Computed values

Q: What does LAK on r2SCAN geometries give for a Zn atom (bonded to 4 O at 1.89 to 2.06 Å) in InGaZnO4 (amorphous, quench rate = 3 K/ps) (pristine, quenched model 1) (remark: such values missed their lab check; a learned potential made the glass)?
A: The nuclear quadrupole coupling constant C_Q of ⁶⁷Zn is -23.8 MHz.